ordered Si0.5Ge2.5N4 (Pm, No. 6); PBE; volume: 12.3 Å³/atom
Mo1 Re1 Se4 (Cm, No. 8), uniaxial strain ε = -3.6% along [100]; SCAN; N(E) within ~0.2 eV of EF: 0.415 states/eV per atom
Co1 Cr1 O4 Pt2 (C2/m, No. 12); SevenNet-0 (machine-learned potential) (remark: doubtful: it relaxed to a cell whose proportions differ from the given one's by over 8%); GH: 39.24 GPa; VRH Young's modulus: 108.8 GPa
CdMnTe2 (R-3m); PBE; net magnetic moment μ: 0.00 μ_B/atom
Mg2SnGeO6 (R3); PBEsol; bulk modulus K: 160 GPa
Co6 Fe3 Ge1 Si2 (P-3m1, No. 164); PBEsol; volume: 10.9 Å³/atom
O12 Pb4 Ru1 Ta2 Ti1 (I4/mmm, No. 139); MACE-MPA-0 (machine-learned potential); bulk modulus K: 169 GPa
SnO, sheet; PBEsol; CBM depth below vacuum: 2.45 eV
C2 Ga1 Nb1 (P63mc, No. 186), (11-20)-plane biaxial strain: +1.5%; PBEsol (remark: doubtful: the gap is so narrow that the bands may be inverted); electron band mass: 0.34 mₑ
Mo2 Nb1 Ti1 (P2/m, No. 10); PBEsol (remark: without LO-TO splitting); ω_max(Γ): 278 cm⁻¹
Al1 Ga1 In4 N6 (P3m1, No. 156); LDA; hole effective mass (harmonic mean over directions): 0.176 mₑ
ordered Sn0.75Ge0.25S0.25Se1.75, 2D sheet, under an in-plane biaxial strain of -1%; PBE+D3(BJ) (remark: doubtful); electron band mass: 0.34 mₑ
Ge1 Ni1 (Pnma, No. 62), at the lattice parameters of PtGe; PBEsol; average nearest-neighbour interatomic distance: 2.428 Å; average nearest-neighbor distance at the 10-coordinate Ni site: 2.735 Å
ordered Mg0.2Cd0.8Se0.4Te0.6 (I-4m2, No. 119); PBEsol; electron band mass: 0.07 mₑ
Ca1 Nb2 O6 (P42/mnm, No. 136), -3.6% (001) biaxial strain, out-of-plane dimension fixed; r2SCAN; average nearest-neighbour interatomic distance: 1.967 Å; minimum first-shell distance around Nb: 1.937 Å; longest Nb–X distance (X = first-shell neighbor): 1.982 Å
fcc Ca (Fm-3m, No. 225), pressurized to 1 GPa; LDA; N(E) within ~0.2 eV of EF: 1.146 states/eV per atom; Fermi velocity averaged over the Fermi surface: 3.118 10⁵ m/s; polarization-averaged intraband plasma energy: 2.979 eV; directionally averaged resistivity–mean free path product: 15.81 10⁻¹⁶ Ω m²
WTe2, sheet; PBE; mean 2D Young's modulus: 86.12 N/m
tausonite (SrTiO3), (001)-plane biaxial strain: +1.5%; HSE06; computed lowest direct band-gap energy E_dir: 3.650 eV [lab value: unstrained SrTiO3 (cubic perovskite, Pm-3m): smallest direct gap = 3.75 eV (Γ-Γ)]
Li7 O6 Ta1 (R3, No. 146), uniaxial strain ε = +1.5% along [1-100]; WC; computed bandgap energy: 4.41 eV
Sc2Te2ClI (P3m1); PET-OMAD-S+D3(BJ) (machine-learned potential); C44: 16.18 GPa; polycrystalline Poisson's ratio ν (Hill average): 0.247
Li1 Nb1 O3 (P4mm, No. 99), [001], [110] shear strain component = +3.38%; PBEsol; energy relative to the unstrained structure: 1.666 meV per atom; τ_shear: 1.280 GPa
TaMoC2 (P-6m2); PBEsol; volume: 12.3 Å³/atom
Ag3Bi2PS6 (P-3m1); PBEsol+D3 (remark: doubtful); N(E) within ~0.4 eV of EF: 0.097 states/eV per atom
Ag1 Cl4 Sb1 (C2/m, No. 12), (100)-plane biaxial strain: +3%; PET-OMAD-S+D3(BJ) (machine-learned potential); volume: 25.2 Å³/atom